Simulation summary

1. Pb<sub>3</sub>SnGe<sub>4</sub>Te<sub>8</sub> [R3m]: r²SCAN+rVV10 static dielectric constant 205.8
2. NaBa4Be2Ti2B6O18Cl3 [P42nm]: PBEsol ΔE<sub>f</sub> -2.75 eV per atom